First-principles data

Al3AsS3 (space group Pmm2); r2SCAN+rVV10; elastic shear modulus 28 GPa; Young's modulus E 69 GPa
ZnSiSe (space group Pmn21, no. 31); r²SCAN; elastic shear modulus 39 GPa; Young's modulus E 99 GPa
Pd5Mg4Sb4 (space group R3m, no. 160); r2SCAN+rVV10; elastic shear modulus 34 GPa; Young's modulus E 92 GPa
Al3SbO7 (space group P-1, no. 2); r²SCAN; elastic shear modulus 124 GPa; Young's modulus E 312 GPa
Al3Ni5Mn4 (space group P3m1, no. 156); r²SCAN; elastic shear modulus 63 GPa; Young's modulus E 164 GPa
MgBe2P2O8 (space group P21/c, no. 14); r²SCAN; elastic shear modulus 73 GPa; Young's modulus E 177 GPa
Ag17Ca2 (space group R-3m, no. 166); r²SCAN; elastic shear modulus 24 GPa; Young's modulus E 65 GPa
RuNiSb6 (space group Pn-3, no. 201); r²SCAN; elastic shear modulus 58 GPa; Young's modulus E 144 GPa